MACE-MPA-0 (machine-learned potential) gives a neutral Zr interstitial in Sc3ZrSb2 (P-4m2) (24-atom cell, from the pure elements) (remark: doubtful: a label or description may not fit the structure that was computed) a defect formation enthalpy ΔHf of 2.82 eV.